Simulation summary

Sn4SeSTe2 (P4/mmm) by PET-OMat-S (machine-learned potential) (remark: without LO-TO splitting) => highest-frequency Γ mode without LO–TO splitting 94 cm⁻¹
MoVTe2 (P-3m1), in the VMoSe2 lattice by GGA-PBE (remark: doubtful) => density of states N(E) averaged over approximately E_F ± 0.2 eV 0.663 states/eV per atom, average v_F 4.342 10⁵ m/s